Q: What does harmonic transition-state theory on RPBE//rev-vdW-DF2 give for the reaction CF2CO* → CFCO* + F* on Ru(0001)?
A: The log10 of the forward rate constant in s⁻¹ (200 °C) is 8.9, the log10 of the forward rate constant in s⁻¹ (300 °C) is 9.7, the log10 of the forward rate constant in s⁻¹ (400 °C) is 10.2, the log10 of the backward rate constant in s⁻¹ (300 °C, per site at unit coverages) is 2.4 and the log10 of the reaction probability per collision from the gas (300 °C) is 0.0.

Task: estimate the harmonic transition-state theory on optB88-vdW//rev-vdW-DF2 result for the reaction Mo(C6H6)2* + O* → Mo(cyclo[CCHCHCHCHCH])(C6H6)* + OH* on Mo(321) (remark: the same calculation in rev-vdW-DF2 missed its lab check on barriers).
Answer: log10 of the forward rate constant in s⁻¹ (200 °C, per site at unit coverages) -6.6, log10 of the forward rate constant in s⁻¹ (300 °C, per site at unit coverages) -3.4, log10 of the forward rate constant in s⁻¹ (400 °C, per site at unit coverages) -1.1 and log10 of the backward rate constant in s⁻¹ (300 °C, per site at unit coverages) -7.0

Task: estimate the harmonic transition-state theory on RPBE//rev-vdW-DF2 result for the surface step CHCHCHCHCHCHO* + O* → CHCHCHCHCHCO* + OH* on the (111) face of rhodium.
Answer: log10 of the forward rate constant in s⁻¹ (200 °C, per site at unit coverages) -1.0, log10 of the forward rate constant in s⁻¹ (300 °C, per site at unit coverages) 1.5, log10 of the forward rate constant in s⁻¹ (400 °C, per site at unit coverages) 3.3 and log10 of the backward rate constant in s⁻¹ (300 °C, per site at unit coverages) 0.2